{"compound": "orthorhombic Sb2Se3", "system": "ε_biax = -2% in the (010) plane", "method": "r2SCAN+D4", "computed lowest direct bandgap [eV]": 1.072, "measured": "unstrained Sb2Se3 (Pnma): smallest direct gap 1.22 eV"}
{"compound": "LiYS2", "space_group": "I41/amd", "system": "-1.6% biaxial strain in the (001) plane", "method": "r²SCAN", "V/N [Å3/atom]": 20.2}
{"compound": "SrLaPt2Sb2", "space_group": "P-3m1", "method": "SevenNet-l3i5 (machine-learned potential)", "bulk modulus B [GPa]": 73}
{"compound": "TaRhCo4", "space_group": "F-43m", "method": "HSE06", "density of states within about 0.2 eV of the Fermi energy [states/eV per atom]": 0.505, "spin polarization ratio near the Fermi energy [%]": -46.00, "largest atomic spin magnetic moment [Bohr magnetons]": 2.094}